Computed values

Compound & Method & Result \\
\hline
TiC/HfO$_2$/SiO$_2$ (t_HfO$_2$ = 1.8 nm, t_SiO$_2$ = 0.7 nm, 1 Si at cap plane, 1 N at O plane, 4 Hf at contact plane) & our DFT code (PBE) & threshold voltage -0.126 V; effective work function 4.08 eV; work of separation 4.91 J/m² \\
HKMG stack (TaC gate, 1.8 nm HfO$_2$ HK, 0.7 nm SiO$_2$ IL, O plane containing 3 N) & drift-diffusion with the PBEsol/HSE06 barrier & threshold voltage 0.0782 V \\
NbN gate on 1.8-nm-thick HfO$_2$ and 1-nm-thick SiO$_2$ with 1 strontium atom(s) in the capping plane, 3 nitrogen atom(s) in the oxygen plane and 2 vacant site(s) in the second plane & drift-diffusion with the PBEsol/HSE06 barrier & threshold voltage 0.491 V \\
SiO$_2$(0.4 nm)/HfO$_2$(2.35 nm)/TiN heterostructure having 1 Sc and 2 Zr in its capping plane, 3 atom(s) missing from its oxygen plane, 4 missing from its contact plane and 1 C incorporated in its second plane & drift-diffusion with the PBEsol/HSE06 barrier & threshold voltage 0.540 V; channel charge 2.71 10¹²/cm² \\
HKMG stack (HfN gate, 2.6 nm HfO$_2$ HK, 0.4 nm SiO$_2$ IL, O plane containing 2 N) & our DFT code (r²SCAN) & threshold voltage -0.186 V; log10 of the gate leakage -3.46 A/cm²; channel charge 16.3 10¹²/cm²; effective work function 4.01 eV \\
MoC on 2.2 nm HfO2 and 1 nm SiO2, cap plane with 2 Y, contact plane with 3 Ta and 1 Ti & drift-diffusion with the PBEsol/HSE06 barrier & threshold voltage 0.140 V \\
HKMG stack (WC gate, 2.6 nm HfO$_2$ HK, 0.5 nm SiO$_2$ IL, O plane containing 2 C) & drift-diffusion with the PBEsol/HSE06 barrier & threshold voltage 0.265 V; channel charge 6.80 10¹²/cm² \\
ZrN/HfO$_2$/SiO$_2$ heterostructure (t_HfO$_2$ = 1.8 nm, t_SiO$_2$ = 0.7 nm) whose cap, oxygen and contact planes respectively contain 1 Zr, 3 vacant site(s) and 4 vacant site(s) & VASP (PBE) & threshold voltage 0.0149 V; channel charge 10.8 10¹²/cm²; effective work function 4.22 eV \\